Computed values

optB88-vdW//r2SCAN+rVV10 gives the reaction SiMe3(OMe) → C4H11OSi* + H* (by C-H scission; SiMe3(OMe) = methoxytrimethylsilane) on bare Ru(0001) slab (1.01 nm² cell) (remark: not checked against measurements) a reaction energy from the separated reactants to the adsorbed products, with the surface annealed of -1.36 eV. r2SCAN+rVV10//rev-vdW-DF2 gives the ring-opening step C6(ring, ad) → C6(chain, ad) on the Al-terminated Al₃Ti(110) slab (chain-C6: a chain of bare carbon atoms, ring-C6: a ring of bare carbon atoms) (remark: not checked against measurements; the surface itself rearranges) a ΔrE for separately adsorbed species of -0.83 eV. PBE0-D3(BJ) on r2SCAN+rVV10 geometries predicts that the reaction Si-O + NH3 → Si-NH2 + H-O of one molecule with one Si-O bond in amorphous SiO2 of ordinary density, built by bond switching (at one 1.61 Å bond picked as typical, with the attacked Si bonded to 4 O, and the leaving O to 2 Si at an angle of 132° to the bond) (remark: the same calculation in r2SCAN+rVV10 missed its lab check on reaction energies; the glass is a bond-switching model; the attacked bond doesn't fully break) has an overall reaction energy from the free gas molecule and guest-free glass to the product (negative if downhill) of 1.36 eV. r2SCAN+rVV10//rev-vdW-DF2 gives the reaction MoO2Cl2* + BH2* → MoO2Cl* + BH2Cl* on Mo(110) (remark: this method puts whole depositions too far uphill) a ΔrE for separately adsorbed species of 0.63 eV. RPBE//r2SCAN+rVV10 gives the etch step (*Ge)(*GeH)2GeH + HCl(g) → (*Ge)(*GeH)2GeCl + H2(g) (HCl replacing H) on H-Ge(110) surface with each top Ge atom singly terminated (1.36 nm² cell) (remark: not checked against measurements; a state may be no true minimum) a final-state energy relative to the separated reactants (products still adsorbed) of -0.49 eV and an energy required to desorb the volatile reaction product of 0.01 eV. ωB97M-V//r2SCAN+rVV10 gives the reaction Mo(cht)(CO)3 → Mo(cht)(CO)2* + CO (Mo(cht)(CO)3 = tricarbonyl(cycloheptatriene)molybdenum) at a full inhibitor layer of butanal (bound by butanal → C4H8O*; 0.9 per nm²) on a-Si₃N₄ with 4.3 NH₂/nm² and 4.3 NH/nm² (1.16 nm² cell) (remark: not checked against measurements; its edge-sharing tetrahedra may be unusually reactive; one patch of a glass that a learned potential made; the slab has a lower form) a reaction energy before product desorption, relative to the separated reactants of -0.43 eV and a reaction energy including product desorption, relative to the separated reactants of -0.18 eV. r2SCAN+rVV10//rev-vdW-DF2 predicts that the Ir(CH₂CHCH₂)₂* + O* → Ir(CH₂CHCH₂)* + CH₂CH(CH₂)O* step on the (111) surface of Ir (remark: this method puts whole depositions too far uphill) has a ΔrE for separately adsorbed species of 0.29 eV. RPBE//r2SCAN+rVV10 predicts that the etch step *WCl4 + *Cl → WCl5(g) (the W is an adatom, and takes Cl from the terrace) on W(110) with 3.5 Cl/nm² on the terrace (1.13 nm² cell) (remark: not checked against measurements; the open-shell product is less sure) has a ΔEr for forming the separated products of 3.71 eV, an energy of the desorbed gaseous product relative to its adsorbed state of 3.21 eV and an E_des of the product from its lowest-energy adsorbed state found of 3.42 eV. rev-vdW-DF2 predicts that the reaction Mo((CH3)3CN)(N(CH3)2)2* → Mo((CH3)3CN)(N(CH3)2)* + N(CH3)2* on Si-terminated Mo3Si(110) (remark: this method puts whole depositions too far uphill) has a ΔrE for separately adsorbed species of -0.63 eV. ωB97M-V//r2SCAN+rVV10 with a CCSD(T) cluster correction gives the reaction Cl* + H* → HCl(g) (recombinative desorption; both atoms leave one Si atom) with both atoms from the first of two neighbouring top atoms that aren't dimerised (SiH-Cl and SiH-H) on otherwise H-terminated Si(001)-(2×1) (2.36 nm² cell) (remark: not checked against measurements) a ΔE to the non-interacting products (reaction energy) of 2.57 eV, a pre-desorption reaction energy (to adsorbed products) of 2.37 eV and an energy needed to release the adsorbed product into the gas phase of 0.20 eV. HSE06-D3(BJ)//r2SCAN+rVV10 gives the reaction Cl* + H* → HCl(g) (recombinative desorption) at the two atoms of one dimer (Ge-Cl and Sn-H) on otherwise clean germanium (001)-(2×1) surface (2.56 nm² cell) (remark: not checked against measurements) a ΔE to the non-interacting products (reaction energy) of 1.53 eV, a pre-desorption reaction energy (to adsorbed products) of 1.21 eV and an energy needed to release the adsorbed product into the gas phase of 0.32 eV. RPBE//r2SCAN+rVV10 predicts that the reaction Hf(OiPr)4 → C12H27HfO4* + H* (by C-H scission, with the H going to the surface's N; Hf(OiPr)4 = tetraisopropoxohafnium) on bare TiN(100) (1.78 nm² cell) (remark: not checked against measurements) has a reaction energy before product desorption, relative to the separated reactants of 1.69 eV. RPBE//rev-vdW-DF2 predicts that the reaction CHNH* → CNH* + H* on Al/Ni-terminated NiAl(110) (remark: not checked against measurements) has a ΔrE for separately adsorbed species of 0.38 eV. RPBE//rev-vdW-DF2 gives the surface reaction Ti(CH₃)₂_ads → Ti(CH₃)_ads + CH₃_ads on C54 TiSi₂(111), Si termination (remark: this method puts whole depositions too far uphill) a ΔrE for separately adsorbed species of -0.42 eV. r2SCAN+rVV10 predicts that the reaction Si-CH3 + NH3 → Si-NH2 + CH4 of one molecule with one Si-CH3 bond in methylated silica glass (SiCOH) with three Si atoms per methyl group (simulation cell Si₃₀C₁₀O₅₅H₃₀) (at one 1.83 Å bond picked for a low transition state, with the attacked Si bonded to 3 O and 1 C, and the leaving C to 3 H and 1 Si at angles of 110°, 111° and 112° to the bond) (remark: this method missed its lab check on reaction energies; the glass is a bond-switching model) has an E_products − E_reactants (free molecule and empty glass as reactants, byproduct removed to the gas phase) of -0.80 eV. r2SCAN+rVV10 predicts that the reaction HexSH → SH* + C6H13* (HexSH = hexanethiol) on bare Cu(111) slab (0.88 nm² cell) (remark: not checked against measurements) has a reaction energy before product desorption, relative to the separated reactants of -1.58 eV. optB88-vdW//rev-vdW-DF2 predicts that the reaction Si2H6* → SiH3SiH2* + H* on Si-terminated tetragonal MoSi2(112) precovered with 19.4 Mo per nm² (1.24 nm² cell) (remark: not checked against measurements; the surface itself rearranges; the layer rearranges into a lower form than its reference; an adsorbed state may be short-lived; it may split as it lands; a pose with a barely broken bond is lower) has a ΔrE for separately adsorbed species of -0.87 eV. rev-vdW-DF2 gives Al(CH₃)Cl(a) → AlCl(a) + CH₃(a) on the rhodium (111) surface (remark: this method puts whole depositions too far uphill) a ΔrE for separately adsorbed species of -0.15 eV. optB88-vdW//rev-vdW-DF2 gives CH₃N(C)CH₂C(CH)O(a) → CH₃N(C)CH₂CO(a) + CH(a) on the nickel (111) surface (remark: not checked against measurements) a ΔrE for separately adsorbed species of 0.00 eV. RPBE//rev-vdW-DF2 gives Si₃H₈* + Cl* → SiH₃SiH₂SiH₂* + HCl* on the Si-terminated PtSi(011) surface (b < a < c) (remark: not checked against measurements) a ΔrE for separately adsorbed species of 0.58 eV. r2SCAN+rVV10//rev-vdW-DF2 gives I abstraction from adsorbed cyclo[CH(SiI₃)CHCHCHCH] giving adsorbed cyclo[CH(SiI₂)CHCHCHCH] and adsorbed I on Ru/Si-terminated CsCl-type RuSi(110) (remark: not checked against measurements) a ΔrE for separately adsorbed species of -2.09 eV. r2SCAN+rVV10 gives the reaction aniline → NHPh* + H* (by N-H scission) on hydroxylated wurtzite ZnO(0001), with 5.6 bridging OH per nm² (1.08 nm² cell) (remark: not checked against measurements; the polar slab has an unscreened field) a reaction energy before product desorption, relative to the separated reactants of -1.34 eV. r2SCAN+rVV10//rev-vdW-DF2 predicts that the HCOOH* + Cl* → HCOO* + HCl* step on the (0001) surface of Co (remark: not checked against measurements) has a ΔrE for separately adsorbed species of 1.16 eV. RPBE//rev-vdW-DF2 predicts that the reaction Sc(cyclo[C(CH2)CHCHCHCH])* → Sc* + cyclo[C(CH2)CHCHCHCH]* on Al/Sc-terminated Al3Sc(111) (remark: this method puts whole depositions too far uphill) has a ΔrE for separately adsorbed species of 1.44 eV.